Computed values

## orthorhombic Ag3PSe4 (Pmn21, #31)
HSE06+SOC results
undoped carriers of each sign (900 K): 1.1e+16 per cm³

## triclinic RuSi4P4 (P1, #1)
r2SCAN+SOC results
undoped carriers of each sign (900 K): 7.5e+15 per cm³

## tetragonal Ga3AlP4 (I-42m, #121)
r2SCAN+SOC results
undoped carriers of each sign (900 K): 1.2e+15 per cm³

## cubic Nb3Sb2Te5 (I-43m, #217)
HSE06+SOC results
undoped carriers of each sign (600 K): 2.6e+15 per cm³
undoped carriers of each sign (900 K): 2.5e+17 per cm³

## Hg(OH)F (P212121)
r2SCAN+SOC results
undoped carriers of each sign (900 K): 7e+15 per cm³

## trigonal HoH3 (P-3c1, #165)
r2SCAN+SOC results
remark: The undoped crystal's own electrons and holes change the coefficient by 10 μV/K or more up to 10¹⁹ per cm³ at 300 K, up to 10¹⁹ at 600 K and up to 10²⁰ at 900 K, and the second set's often at heavier doping and lower temperature too. Those values hang on the gap, and on giving electrons and holes the same relaxation time. r2SCAN usually makes a gap too narrow. In the DFT code and without spin-orbit coupling, HSE06 gives these bands a gap of 0.18 eV
undoped carriers of each sign (300 K): 1.1e+19 per cm³
undoped carriers of each sign (600 K): 2.3e+19 per cm³
undoped carriers of each sign (900 K): 3.7e+19 per cm³

## FeSi-type OsSi
r2SCAN+SOC results
remark: The undoped crystal's own electrons and holes change the coefficient by 10 μV/K or more up to 10¹⁸ per cm³ at 300 K, up to 10²⁰ at 600 K and up to 10²⁰ at 900 K, and the second set's often at heavier doping and lower temperature too. Those values hang on the gap, and on giving electrons and holes the same relaxation time. HSE06 gives these bands a gap of 0.77 eV
undoped carriers of each sign (300 K): 4.1e+17 per cm³
undoped carriers of each sign (600 K): 2.3e+19 per cm³
undoped carriers of each sign (900 K): 1.1e+20 per cm³

## Ba3Sr3Sb2N2 (P63/mmc)
r2SCAN+SOC results
remark: The undoped crystal's own electrons and holes change the coefficient by 10 μV/K or more up to 10¹⁸ per cm³ at 900 K, and the second set's often at heavier doping and lower temperature too. Those values hang on the gap, and on giving electrons and holes the same relaxation time. r2SCAN usually makes a gap too narrow. HSE06 gives these bands a gap of 1.25 eV
undoped carriers of each sign (600 K): 3.7e+15 per cm³
undoped carriers of each sign (900 K): 1.9e+17 per cm³

## tetragonal PdSe (P42/m, #84)
HSE06+SOC results
undoped carriers of each sign (300 K): 7.6e+16 per cm³
undoped carriers of each sign (600 K): 3.8e+18 per cm³
undoped carriers of each sign (900 K): 1.9e+19 per cm³

## cubic BaPdSi (P213, #198)
r2SCAN+SOC results
remark: The undoped crystal's own electrons and holes change the coefficient by 10 μV/K or more up to 10²¹ per cm³ at 300 K, up to 10²¹ at 600 K and up to 10²¹ at 900 K, and the second set's often at heavier doping and lower temperature too. Those values hang on the overlap, and on giving electrons and holes the same relaxation time. HSE06 gives these bands no gap
undoped carriers of each sign (300 K): 9.7e+20 per cm³
undoped carriers of each sign (600 K): 1e+21 per cm³
undoped carriers of each sign (900 K): 1.1e+21 per cm³

## triclinic AsTeS2 (P1, #1)
HSE06+SOC results
undoped carriers of each sign (900 K): 2.1e+16 per cm³

## rhombohedral Bi3InSe6 (R3m, #160)
r2SCAN+SOC results
remark: The undoped crystal's own electrons and holes change the coefficient by 10 μV/K or more up to 10¹⁸ per cm³ at 300 K, up to 10¹⁹ at 600 K and up to 10²⁰ at 900 K, and the second set's often at heavier doping and lower temperature too. Those values, of which some even have their sign reversed, hang on the gap, and on giving electrons and holes the same relaxation time. r2SCAN usually makes a gap too narrow. HSE06 gives these bands a gap of 0.30 eV
undoped carriers of each sign (300 K): 8.3e+16 per cm³
undoped carriers of each sign (600 K): 1.9e+18 per cm³
undoped carriers of each sign (900 K): 8.6e+18 per cm³

## cubic PbSn3Te4 (Pm-3m, #221)
HSE06+SOC results
undoped carriers of each sign (300 K): 5.7e+18 per cm³
undoped carriers of each sign (600 K): 1.1e+19 per cm³
undoped carriers of each sign (900 K): 2.2e+19 per cm³

## orthorhombic SrAu2SnSe4 (I222, #23)
r2SCAN+SOC results
remark: The undoped crystal's own electrons and holes change the coefficient by 10 μV/K or more up to 10¹⁸ per cm³ at 900 K, and the second set's often at heavier doping and lower temperature too. Those values hang on the gap, and on giving electrons and holes the same relaxation time. r2SCAN usually makes a gap too narrow. HSE06 gives these bands a gap of 1.28 eV
undoped carriers of each sign (600 K): 7e+15 per cm³
undoped carriers of each sign (900 K): 3.2e+17 per cm³

## rhombohedral GaAlSbAs (R3m, #160)
HSE06+SOC results
undoped carriers of each sign (300 K): 4.6e+17 per cm³
undoped carriers of each sign (600 K): 2.2e+18 per cm³
undoped carriers of each sign (900 K): 5.6e+18 per cm³

## tetragonal LaAgOTe (P4/nmm, #129)
r2SCAN+SOC results
undoped carriers of each sign (900 K): 3e+15 per cm³